Simulation summary

r2SCAN+rVV10 predicts that Cu(100) on a cubic ZnS(100) substrate has a shortest distance across of 2.20 Å and an interface dipole of -2.07 eV.

r2SCAN+rVV10 predicts that hexagonal MoS2(0001) on a MoO3(100) substrate has a work of separation of 0.230 J/m², a shortest distance across of 3.13 Å and an interface dipole of -1.02 eV.

r²SCAN gives RbBeNbO4 (P31c, #159) a strain at the best match to 4H-SiC(0001) that keeps its symmetry of 0.6 %, a smallest cell that fits 4H-SiC(0001) within 2% of 25 Å², a strain at the best simple match to 4H-SiC(0001) that keeps its symmetry of 0.6 % and a strain at the best simple match to 4H-SiC(0001) of 0.6 %.

r²SCAN predicts that Na5Mg6Zn4Al5S20 (Pc, #7) has a volume of 22.2 Å³/atom.

r2SCAN+rVV10 gives Fm-3m Cu(111) on I41/amd TaBO4(110) a shortest distance across of 1.99 Å and an interface dipole of -0.177 eV.

r2SCAN+rVV10 gives Pt3Ge(112) on a MgO2H2(0001) substrate, fit 2 a shortest distance across of 1.92 Å and an interface dipole of 2.56 eV.

HSE06+SOC predicts that the ZnS1−xTex (x = 0.8125)/InP heterojunction, (110) orientation, at the in-plane lattice constant of InP (remark: this method failed a lab check: barrier for electrons) has an electron barrier from the first layer into the second of -0.793 eV.

HSE06+SOC gives the InAs/InxAl1−xAs (x = 0.5625) heterojunction, (001) orientation, at the in-plane lattice constant of In0.81Al0.19As an electron barrier from the first layer into the second of 0.573 eV, a hole barrier from the first layer into the second of 0.250 eV, a computed first layer's gap of 0.313 eV and a computed second layer's gap of 1.14 eV.

r²SCAN predicts that a V/a-ZrO2 gate stack (remark: a learned potential made the glass; this method failed a lab check: effective work function on HfO₂) has an effective work function of 3.88 eV.

r2SCAN+rVV10 with HSE06 band edges gives a Ti3Al(10-10)/MnF2(101) Schottky contact (remark: this method failed a lab check: a barrier's change between two metals on one substrate) an electron barrier of 2.26 eV and a hole barrier of 2.56 eV.

r2SCAN+rVV10 gives HfMo2(100) on a SrO(100) substrate (remark: this method failed a lab check: work of separation) a work of separation of 2.18 J/m².

r2SCAN+rVV10 with HSE06 band edges predicts that a SrO(100)/SrO2(001) stack, fit 2 has a valence offset (film less substrate) of 1.07 eV and a conduction offset (film less substrate) of 1.14 eV.

r2SCAN+rVV10 predicts that SrS(100) on a cubic SrZrO3(100) substrate has a work of separation of 1.67 J/m², a shortest distance across of 2.62 Å and an interface dipole of 0.857 eV.

r2SCAN+rVV10 with HSE06 band edges gives a CaWO4(001)/Si(100) stack a valence offset (film less substrate) of -5.06 eV and a conduction offset (film less substrate) of -0.594 eV.

r2SCAN+rVV10 gives YMg(100) on a BaSnO3(100) substrate (remark: this method failed a lab check: work of separation) a work of separation of 4.81 J/m².

r2SCAN+rVV10 gives CaO(100) on a cubic LaAlO3(100) substrate a work of separation of 1.23 J/m², a shortest distance across of 1.87 Å and an interface dipole of -1.31 eV.

r2SCAN+rVV10 predicts that NdCd(111) on a GaF3(01-12) substrate has a shortest distance across of 2.28 Å and an interface dipole of -3.07 eV.

r²SCAN predicts that Be2HfF8 (P4/nnc, #126) has a net moment of 0.00 μB/atom.

r2SCAN+rVV10 gives Fm-3m Li3Sb(100) on Fm-3m NaI(100) a work of separation of 0.508 J/m², a shortest distance across of 2.97 Å and an interface dipole of 0.233 eV.

r2SCAN+rVV10 with HSE06 band edges predicts that a Ni3N(10-11)/AlSb(110) Schottky contact (remark: this method failed a lab check: a barrier's change between two metals on one substrate) has an electron barrier of 0.824 eV and a hole barrier of 0.730 eV.

r2SCAN with HSE06 band edges predicts that W on top of ZnTe(110) (remark: this method failed a lab check: a barrier's change between two contacts on one III–V crystal; this method failed a lab check: a barrier's change between two nitrides or other such compounds on Si or Ge) has an electron barrier of 0.986 eV and a hole barrier of 0.973 eV.

r2SCAN+rVV10 gives In2Si2O7(110) on a Si(111) substrate a work of separation of 2.34 J/m², a shortest distance across of 1.69 Å and an interface dipole of -0.412 eV.

r²SCAN predicts that Pt3Os on amorphous Al2O3 (remark: a learned potential made the glass; this method failed a lab check: effective work function on HfO₂) has an effective work function of 5.18 eV.

r2SCAN+rVV10 predicts that LiCl(100) on a BaTe(100) substrate has a work of separation of 0.314 J/m², a shortest distance across of 2.87 Å and an interface dipole of 0.295 eV.

r2SCAN+rVV10 with HSE06 band edges predicts that P-6m2 GaSe(0001) on Fm-3m ZrO2(111) has a valence offset (film less substrate) of 1.95 eV and a conduction offset (film less substrate) of -1.26 eV.

r2SCAN+rVV10 with HSE06 band edges predicts that an Ag3Sn(100)/InF3(01-12) Schottky contact (remark: this method failed a lab check: a barrier's change between two metals on one substrate) has an electron barrier of 0.994 eV and a hole barrier of 5.44 eV.

r²SCAN predicts that Hf6CoGeSb (P-6, #174) has a bulk modulus of 136 GPa.

r²SCAN gives Co3Si5P (P-3m1) an energy of formation of -0.38 eV/atom.

r2SCAN+rVV10 gives F-43m ZnSe(110) on Pnma LaScO3(001), fit 2 a work of separation of 1.12 J/m², a shortest distance across of 1.94 Å and an interface dipole of 1.17 eV.

r2SCAN+rVV10 with HSE06 band edges gives a ZnPdF6(01-12)/MgPdF6(01-12) stack a valence offset (film less substrate) of -0.0238 eV and a conduction offset (film less substrate) of -0.360 eV.

r2SCAN+rVV10 with HSE06 band edges predicts that a TiN(100)/La2SiO5(010) Schottky contact (remark: this method failed a lab check: a barrier's change between two metals on one substrate) has an electron barrier of 1.40 eV and a hole barrier of 4.84 eV.

r2SCAN+rVV10 with HSE06 band edges predicts that R-3m NiCl2(0001) on C2/m NiPS3(001) has a valence offset (film less substrate) of -1.31 eV and a conduction offset (film less substrate) of -0.0713 eV.